DFT results

Q: What does r²SCAN+rVV10 give for Ca3Ni2Sn7 (Cmmm)?
A: The second-largest principal plasma energy ħω_p as a fraction of the largest is 0.96, the fraction of incident solar radiation absorbed by a flat surface is 38 %, the visible light transmittance of a film 10 nm thick is 27 %, the plasmonic quality factor −ε_1/ε_2 at 1064 nm is 0.47, the reflectance R at λ = 1064 nm is 69 % and the reflectance difference between polarizations at 1064 nm is 3 points.

Q: What does HSE06 give for Ruddlesden-Popper barium orthoplumbate (I4/mmm)?
A: The formation enthalpy is -2.00 eV/atom.